Computed values

r²SCAN ΔSCF on r²SCAN+rVV10 geometries run on α-cristobalite SiO2(101) with 4.9 single silanols per nm², Si atom (in Cl2HSi; bonded to H and 2 Cl, and to O of the surface) of the adsorbed product of the step O-H* + SiHCl3 → O-SiHCl2* + HCl, coverage 0.61 per nm² (remark: not checked against measurements; the product may have lower forms) finished: EB(Si 2p3/2) − EB(Si 2p3/2 of gaseous SiHCl₃, site bonded to H and 3 Cl) = -0.23 eV, initial-state part of the Si 2p3/2 shift (relative to Si bonded to H and 3 Cl in gaseous SiHCl3) = 0.25 eV, final-state (screening) part of the Si 2p3/2 shift (relative to Si bonded to H and 3 Cl in gaseous SiHCl3) = -0.48 eV
HSE06 ΔSCF on r²SCAN+rVV10 geometries run on a-HfO₂ functionalized with OH at 6.7 groups/nm², Si atom (in C3H7Cl2Si; bonded to C and 2 Cl, and to O of the surface) of reacted Si(nPr)Cl3 (split into C3H7Cl2Si (on O) and Cl (on Hf)), coverage 0.84 per nm² (remark: not checked against measurements; one small patch, and a learned potential made the glass; other products may be lower) finished: core-level Si 2p3/2 binding-energy shift (relative to Si bonded to C and 3 Cl in gaseous Si(nPr)Cl3) = -1.85 eV
r²SCAN ΔSCF on r²SCAN+rVV10 geometries run on amorphous Al2O3 with 7.2 OH per nm², Si atom (in C3H9Si; bonded to 3 C, and to O of the surface) of the adsorbed product of the step O-H* + SiMe3(NMe2) → O-SiMe3* + HNMe2, coverage 0.90 per nm² (remark: not checked against measurements; one small patch, and a learned potential made the glass; the surface is metastable, as it has a lower form; the product may have lower forms) finished: Si 2p3/2 core-level shift (CLS) referenced to Si with one N and 3 C neighbors in the free SiMe3(NMe2) molecule = -0.64 eV, initial-state part of the Si 2p3/2 shift (relative to Si bonded to N and 3 C in gaseous SiMe3(NMe2)) = -0.09 eV, final-state (screening) part of the Si 2p3/2 shift (relative to Si bonded to N and 3 C in gaseous SiMe3(NMe2)) = -0.55 eV
r²SCAN ΔSCF on r²SCAN+rVV10 geometries run on Ru(0001)-(2×2) with 0.25 ML of O in hcp sites, Si atom (bonded to 3 H, and to 3 Ru of the surface) of intact adsorbed SiH3, coverage 0.99 per nm² (remark: not checked against measurements; at best metastable, as a reacted form is lower) finished: EB(Si 2p3/2) + Φ(adsorbate-free surface) − EB(Si 2p3/2 of Si bonded to 4 H in gas-phase SiH₄) = -2.49 eV, silicon 2p3/2 chemical shift (initial-state part, relative to silicon bonded to 4 H in SiH₄ vapour, after adding the work function of the surface without adsorbates) = 1.07 eV, screening contribution to the Si 2p3/2 binding energy shift with respect to Si bound to 4 H in gaseous SiH₄, with the work function of the adsorbate-free surface added = -3.56 eV
PBEsol ΔSCF on r²SCAN+rVV10 geometries run on clean (010)-oriented NiSi surface (Pnma convention, b shorter than a and c), Si atom (in Cl4Si2; bonded to 2 Cl and Si, and to Si of the surface) of reacted Si2Cl6 (split into Cl4Si2 (on Ni and Si) and 2 × Cl (on Si)), coverage 0.89 per nm² (remark: not checked against measurements; the thin slab distorts; the surface is metastable, as it has a lower form; other products may be lower) finished: work-function-corrected Si 2p3/2 BE shift (adsorbate-free surface Φ added) relative to Si bonded to 3 Cl and Si in gas-phase Si₂Cl₆ = -3.38 eV
PBEsol ΔSCF on r²SCAN+rVV10 geometries run on pristine molybdenum (110) substrate, Si atom (in SiH; bonded to H, and to 3 Mo of the surface) of reacted SiH2Cl2 (split into SiH2 (on Mo) and 2 × Cl (on Mo)), coverage 0.89 per nm² (remark: not checked against measurements; other products may be lower) finished: Si 2p3/2 core-level shift (CLS) referenced to Si with 2 H and 2 Cl neighbors in the free SiH₂Cl₂ molecule, with the adsorbate-free substrate's work function added = -4.83 eV
RPBE ΔSCF on r²SCAN+rVV10 geometries run on pristine iridium (111) substrate, Si atom (in C4H13NSi2; bonded to N and 2 C, and to Ir of the surface; one of 2 alike) of reacted SiMe3(NHSiMe3) (split into C4H13NSi2 (on Ir) and 2 × CH3 (on Ir)), coverage 0.98 per nm² (remark: not checked against measurements; other products may be lower) finished: core-level Si 2p3/2 binding-energy shift (relative to Si bonded to N and 3 C in gaseous SiMe3(NHSiMe3), after adding the adsorbate-free surface's work function) = -0.15 eV
RPBE ΔSCF on r²SCAN+rVV10 geometries run on clean RuAl(110), Si atom (bonded to 2 H, and to 2 Ru and 2 Al of the surface) of intact adsorbed SiH3, coverage 1.00 per nm² (remark: not checked against measurements; partly dissociated, with a bond stretched by over 18%; at best metastable, as a reacted form is lower) finished: EB(Si 2p3/2) + Φ(adsorbate-free surface) − EB(Si 2p3/2 of Si bonded to 4 H in gas-phase SiH₄) = -3.03 eV